DFT results

Compound  Symmetry  Theory  Electrons per atom (filled shells, Cr 3d)  Band centre from the valence band top (filled shells, Cr 3d) [eV]  Electrons per atom (filled shells, Ga 4s)  Band centre from the valence band top (filled shells, Ga 4s) [eV]  Electrons per atom (filled shells, Ga 4p)  Band centre from the valence band top (filled shells, Ga 4p) [eV]
orthorhombic intermetallic Cr5Ga  Cmmm  r²SCAN  5.0  -2.33  1.1  -7.43  2.6  -3.39